- IrNa2O4(001) (No. 12), thickness t = 10.4 Å: vdW-DF-cx magnetization M 0.14 Bohr magnetons per atom
- full-Heusler GaNi2Zr(110), thickness t = 6.4 Å: BEEF-vdW surface energy γ 1.61 J/m2